Calculated properties

Within r2SCAN on r2SCAN+rVV10 geometries, one N2 molecule in organosilicate glass (SiCOH) with one methyl group to each Si (modelled as Si22C22O33H66) (at one cell's bottleneck, centred 1.81 Å from the nearest atom of the undisturbed glass, closest contact N to H 2.46 Å) (remark: not checked against measurements; the glass is a bond-switching model; one of the path's saddles is unconfirmed, so the barrier may be too low) is found to have a barrier to permeation (highest point of the easiest path through the glass, relative to the free gas) of 0.39 eV and a barrier to diffusion (highest point of the easiest path through the glass, relative to the lowest site) of 0.41 eV. One Ne atom in amorphous Si:H at 10 at.% H concentration (cell composition H12Si108) was studied in rev-vdW-DF2 on r2SCAN+rVV10 geometries (remark: not checked against measurements; a learned potential made the glass; in some cells the top is approximate, as no saddle converged), where its barrier to permeation (highest point of the easiest path through the glass, relative to the free gas, median over 5 cells) equals 2.09 eV and its barrier to diffusion (highest point of the easiest path through the glass, relative to the lowest site, median over 5 cells) equals 1.86 eV. One CO molecule in organosilicate glass (SiCOH) with one methyl group to three Si (modelled as Si30C10O55H30) (at one cell's bottleneck, centred 0.71 Å from the nearest atom of the undisturbed glass, closest contact C to H 2.41 Å) was studied in rev-vdW-DF2 on r2SCAN+rVV10 geometries (remark: not checked against measurements; the glass is a bond-switching model; the gas only turns or shifts at the saddle; a lower path may be missing), where its barrier to permeation (highest point of the easiest path through the glass, relative to the free gas) equals 0.66 eV and its barrier to diffusion (highest point of the easiest path through the glass, relative to the lowest site) equals 0.91 eV. One Kr atom in HfO2 glass (bottleneck geometry for a single cell: centre to nearest atom of the empty glass 0.78 Å, ring composition 6 Hf and 6 O, shortest guest–glass separation Kr···O 2.44 Å) was studied in rev-vdW-DF2 on r2SCAN+rVV10 geometries (remark: not checked against measurements; a learned potential made the glass; bonds of the glass change; a lower path may be missing), where its barrier to permeation (highest point of the easiest path through the glass, relative to the free gas) equals 6.33 eV and its barrier to diffusion (highest point of the easiest path through the glass, relative to the lowest site) equals 4.05 eV. Within r2SCAN on r2SCAN+rVV10 geometries, one Kr atom in hydrogenated amorphous silicon carbon nitride (SiCN:H) with 39 at.% H (model composition Si36N22C28H54) (one amorphous cell, at the diffusion path's bottleneck, nearest atom 1.34 Å from its center in the gas-free matrix, minimum penetrant–matrix distance Kr–H 2.40 Å) (remark: not checked against measurements; the glass is a bond-switching model) is found to have a barrier to permeation (highest point of the easiest path through the glass, relative to the free gas) of 2.54 eV and a barrier to diffusion (highest point of the easiest path through the glass, relative to the lowest site) of 2.62 eV. One NH3 molecule in hydrogenated amorphous silicon carbon nitride (SiCN:H) with 21 at.% H (model composition Si46N32C26H28) (bottleneck of a single cell, ring of 8 Si + 3 C + 5 N, center 1.33 Å from nearest unperturbed host atom, min. contact H–H 1.70 Å) was studied in rev-vdW-DF2 on r2SCAN+rVV10 geometries (remark: not checked against measurements; the glass is a bond-switching model; bonds of the glass change; for the intact gas, which may also react with the glass; counted from a lower form of the glass; a lower path may be missing), where its barrier to permeation (highest point of the easiest path through the glass, relative to the free gas) equals 2.55 eV and its barrier to diffusion (highest point of the easiest path through the glass, relative to the lowest site) equals 3.09 eV. One Xe atom in SiO2 glass (bottleneck geometry for a single cell: centre to nearest atom of the empty glass 2.59 Å, ring composition 9 Si and 9 O, shortest guest–glass separation Xe···O 2.93 Å) was studied in PBE0-D3(BJ) on r2SCAN+rVV10 geometries (remark: not checked against measurements; a learned potential made the glass), where its barrier to permeation (highest point of the easiest path through the glass, relative to the free gas) equals 0.65 eV and its barrier to diffusion (highest point of the easiest path through the glass, relative to the lowest site) equals 1.10 eV. One Ne atom in organosilicate glass (SiCOH) with two methyl groups to three Si (modelled as Si27C18O45H54) (at one cell's bottleneck, centred 1.91 Å from the nearest atom of the undisturbed glass, closest contact Ne to H 2.45 Å) was studied in r2SCAN+rVV10 (remark: not checked against measurements; the glass is a bond-switching model; a lower path may be missing), where its barrier to permeation (highest point of the easiest path through the glass, relative to the free gas) equals -0.01 eV, its barrier to diffusion (highest point of the easiest path through the glass, relative to the lowest site) equals 0.13 eV and its zero-point correction to the barrier to permeation equals 0.01 eV. One Ne atom in a-SiC:H with 42 at.% H (modeled as Si40C44H60) was studied in rev-vdW-DF2 on r2SCAN+rVV10 geometries (remark: not checked against measurements; the glass is a bond-switching model), where its barrier to permeation (highest point of the easiest path through the glass, relative to the free gas, median over 5 cells) equals 1.02 eV and its barrier to diffusion (highest point of the easiest path through the glass, relative to the lowest site, median over 5 cells) equals 1.06 eV. Within r2SCAN+rVV10, one Ar atom in ZrO2 glass (bottleneck geometry for a single cell: centre to nearest atom of the empty glass 1.39 Å, ring composition 5 Zr and 5 O, shortest guest–glass separation Ar···O 2.55 Å) (remark: not checked against measurements; a learned potential made the glass; bonds of the glass change; a lower path may be missing) is found to have a barrier to permeation (highest point of the easiest path through the glass, relative to the free gas) of 5.48 eV, a barrier to diffusion (highest point of the easiest path through the glass, relative to the lowest site) of 3.64 eV and a zero-point correction to the barrier to permeation of 0.03 eV. Within rev-vdW-DF2 on r2SCAN+rVV10 geometries, one CH4 molecule in Si32P4O74 supercell representing PSG with Si/P = 8 (at one cell's limiting aperture, a ring window of 9 Si, 1 P and 10 O atoms, centered 2.23 Å from the closest atom of the undeformed glass, nearest contact H–O 2.01 Å) (remark: not checked against measurements; the glass is a bond-switching model) is found to have a barrier to permeation (highest point of the easiest path through the glass, relative to the free gas) of 1.37 eV and a barrier to diffusion (highest point of the easiest path through the glass, relative to the lowest site) of 1.37 eV. Within PBE0-D3(BJ) on r2SCAN+rVV10 geometries, one H2 molecule in BPSG dielectric containing three boron and two phosphorus atoms per 14 silicon atoms (represented by Si28B6P4O75) (at the bottleneck window of one cell, a ring made up of 5 Si, 1 B, 1 P and 7 O, centered 2.27 Å from the nearest atom of the guest-free glass, shortest contact r(H···O) = 2.39 Å) (remark: not checked against measurements; the glass is a bond-switching model; one of the path's saddles is unconfirmed, so the barrier may be too low) is found to have a barrier to permeation (highest point of the easiest path through the glass, relative to the free gas) of 0.17 eV and a barrier to diffusion (highest point of the easiest path through the glass, relative to the lowest site) of 0.32 eV. One He atom in amorphous Al3O3N (at one cell's bottleneck, in a ring of 5 Al, 1 N and 4 O atoms, centred 0.96 Å from the nearest atom of the undisturbed glass, closest contact He to Al 2.10 Å) was studied in PBE0-D3(BJ) on r2SCAN+rVV10 geometries (remark: not checked against measurements; a learned potential made the glass; bonds of the glass change), where its barrier to permeation (highest point of the easiest path through the glass, relative to the free gas) equals 1.42 eV and its barrier to diffusion (highest point of the easiest path through the glass, relative to the lowest site) equals 0.97 eV. Within r2SCAN on r2SCAN+rVV10 geometries, one He atom in Zr2Al2O7 glass (in one cell's bottleneck window, ringed by 2 Al, 2 Zr and 4 O, centered 1.34 Å from the nearest glass atom before guest insertion, minimum He–Al separation 1.83 Å) (remark: not checked against measurements; a learned potential made the glass; bonds of the glass change) is found to have a barrier to permeation (highest point of the easiest path through the glass, relative to the free gas) of 1.93 eV and a barrier to diffusion (highest point of the easiest path through the glass, relative to the lowest site) of 1.66 eV. One He atom in amorphous SiO2 with one OH group to six Si (modelled as Si36O75H6) (at one cell's bottleneck, in a ring of 7 Si and 7 O atoms, centred 1.98 Å from the nearest atom of the undisturbed glass, closest contact He to H 2.07 Å) was studied in r2SCAN on r2SCAN+rVV10 geometries (remark: not checked against measurements; the glass is a bond-switching model), where its barrier to permeation (highest point of the easiest path through the glass, relative to the free gas) equals 0.33 eV and its barrier to diffusion (highest point of the easiest path through the glass, relative to the lowest site) equals 0.34 eV. One Ne atom in fluorosilicate glass (SiOF) with 7% F (modelled as Si36F8O68) (at one cell's bottleneck, in a ring of 8 Si and 8 O atoms, centred 2.38 Å from the nearest atom of the undisturbed glass, closest contact Ne to O 2.58 Å) was studied in r2SCAN+rVV10 (remark: not checked against measurements; the glass is a bond-switching model), where its barrier to permeation (highest point of the easiest path through the glass, relative to the free gas) equals 0.05 eV, its barrier to diffusion (highest point of the easiest path through the glass, relative to the lowest site) equals 0.20 eV and its zero-point correction to the barrier to permeation equals 0.02 eV. Within PBE0-D3(BJ) on r2SCAN+rVV10 geometries, one NO molecule in amorphous Si44N62H26 (a model of SiN:H at 20 at.% H concentration) (one amorphous cell, at the diffusion path's bottleneck, nearest atom 0.99 Å from its center in the gas-free matrix, minimum penetrant–matrix distance N–Si 1.99 Å) (remark: not checked against measurements; the glass is a bond-switching model; the search can miss sites where the gas takes an electron or reacts; for the intact gas, which may also react with the glass; the gas reacts beyond the saddle; the gas is partly an ion, which semilocal DFT favours; some of the gas's spin passes to the glass) is found to have a barrier to permeation (highest point of the easiest path through the glass, relative to the free gas) of 4.12 eV and a barrier to diffusion (highest point of the easiest path through the glass, relative to the lowest site) of 4.05 eV. One CO2 molecule in amorphous hydrogenated carbon (a-C:H) containing 36 at.% hydrogen (C96H54 model) (one amorphous cell, at the diffusion path's bottleneck, nearest atom 1.79 Å from its center in the gas-free matrix, minimum penetrant–matrix distance O–H 1.90 Å) was studied in PBE0-D3(BJ) on r2SCAN+rVV10 geometries (remark: not checked against measurements; the glass is a bond-switching model; for the intact gas, which may also react with the glass), where its barrier to permeation (highest point of the easiest path through the glass, relative to the free gas) equals 1.18 eV and its barrier to diffusion (highest point of the easiest path through the glass, relative to the lowest site) equals 1.60 eV. Within PBE0-D3(BJ) on r2SCAN+rVV10 geometries, one CO2 molecule in amorphous SiOCN with 11 at.% H (Si40O40N18C10H14 model) (at one cell's bottleneck, in a ring of 11 Si, 1 C, 3 N and 7 O atoms, centred 2.17 Å from the nearest atom of the undisturbed glass, closest contact C to H 2.32 Å) (remark: not checked against measurements; the glass is a bond-switching model; for the intact gas, which may also react with the glass) is found to have a barrier to permeation (highest point of the easiest path through the glass, relative to the free gas) of 0.03 eV and a barrier to diffusion (highest point of the easiest path through the glass, relative to the lowest site) of 0.52 eV. One Ne atom in non-crystalline sp² BN was studied in r2SCAN+rVV10 (remark: not checked against measurements; the glass is a bond-switching model), where its barrier to permeation (highest point of the easiest path through the glass, relative to the free gas, median over 5 cells) equals 1.56 eV and its barrier to permeation with zero-point energy (highest point of the easiest path through the glass, relative to the free gas, median over 5 cells) equals 1.60 eV. Within PBE0-D3(BJ) on r2SCAN+rVV10 geometries, one H2O molecule in Si4O5N2 glass (at one cell's limiting aperture, a ring window of 6 Si, 1 N and 5 O atoms, centered 1.91 Å from the closest atom of the undeformed glass, nearest contact H–O 1.88 Å) (remark: not checked against measurements; a learned potential made the glass; for the intact gas, which may also react with the glass) is found to have a barrier to permeation (highest point of the easiest path through the glass, relative to the free gas) of 0.78 eV and a barrier to diffusion (highest point of the easiest path through the glass, relative to the lowest site) of 1.36 eV. Within r2SCAN+rVV10, one He atom in amorphous GeS2 (at one cell's bottleneck, centred 2.25 Å from the nearest atom of the undisturbed glass, closest contact He to S 2.66 Å) (remark: not checked against measurements; a learned potential made the glass) is found to have a barrier to permeation (highest point of the easiest path through the glass, relative to the free gas) of 0.33 eV, a barrier to diffusion (highest point of the easiest path through the glass, relative to the lowest site) of 0.36 eV and a zero-point correction to the barrier to permeation of 0.04 eV. One H2O molecule in SiOₓ (amorphous, x = 1.75, cell formula Si40O70) (bottleneck geometry for a single cell: centre to nearest atom of the empty glass 2.43 Å, ring composition 8 Si and 7 O, shortest guest–glass separation H···O 1.85 Å) was studied in r2SCAN on r2SCAN+rVV10 geometries (remark: not checked against measurements; the glass is a bond-switching model), where its barrier to permeation (highest point of the easiest path through the glass, relative to the free gas) equals 0.12 eV and its barrier to diffusion (highest point of the easiest path through the glass, relative to the lowest site) equals 0.54 eV. Within r2SCAN+rVV10, one Ar atom in Si32C16O48H32 supercell representing OSG (SiCOH) with one CH2 bridge per three oxygen bridges (in the ring of 8 Si, 3 C and 5 O atoms forming one cell's bottleneck, centered 1.76 Å from the closest atom of the undeformed glass, with a closest contact of 2.32 Å between Ar and H) (remark: not checked against measurements; the glass is a bond-switching model) is found to have a barrier to permeation (highest point of the easiest path through the glass, relative to the free gas) of 0.56 eV, a barrier to diffusion (highest point of the easiest path through the glass, relative to the lowest site) of 0.77 eV and a zero-point correction to the barrier to permeation of 0.02 eV. Within r2SCAN+rVV10, one Ne atom in hydrogen-free a-SiOC containing 9 at.% carbon (Si42C10O64 cell) (bottleneck geometry for a single cell: centre to nearest atom of the empty glass 2.28 Å, ring composition 7 Si and 7 O, shortest guest–glass separation Ne···O 2.43 Å) (remark: not checked against measurements; the glass is a bond-switching model) is found to have a barrier to permeation (highest point of the easiest path through the glass, relative to the free gas) of 0.19 eV, a barrier to diffusion (highest point of the easiest path through the glass, relative to the lowest site) of 0.33 eV and a zero-point correction to the barrier to permeation of 0.02 eV. Within r2SCAN+rVV10, one Ar atom in amorphous Al2SiO5 (at one cell's bottleneck, in a ring of 4 Al, 2 Si and 6 O atoms, centred 1.96 Å from the nearest atom of the undisturbed glass, closest contact Ar to O 2.55 Å) (remark: not checked against measurements; a learned potential made the glass; bonds of the glass change) is found to have a barrier to permeation (highest point of the easiest path through the glass, relative to the free gas) of 2.71 eV, a barrier to diffusion (highest point of the easiest path through the glass, relative to the lowest site) of 2.44 eV and a zero-point correction to the barrier to permeation of 0.03 eV. Within PBE0-D3(BJ) on r2SCAN+rVV10 geometries, one Ar atom in Nb2O5 glass (remark: not checked against measurements; a learned potential made the glass; in some cells the top is approximate, as no saddle converged) is found to have a barrier to permeation (highest point of the easiest path through the glass, relative to the free gas, median over 5 cells) of 2.32 eV and a barrier to diffusion (highest point of the easiest path through the glass, relative to the lowest site, median over 5 cells) of 1.97 eV. One He atom in Al2O3 glass (bottleneck geometry for a single cell: centre to nearest atom of the empty glass 1.82 Å, ring composition 4 Al and 4 O, shortest guest–glass separation He···O 1.96 Å) was studied in r2SCAN on r2SCAN+rVV10 geometries (remark: not checked against measurements; a learned potential made the glass), where its barrier to permeation (highest point of the easiest path through the glass, relative to the free gas) equals 2.05 eV and its barrier to diffusion (highest point of the easiest path through the glass, relative to the lowest site) equals 1.94 eV.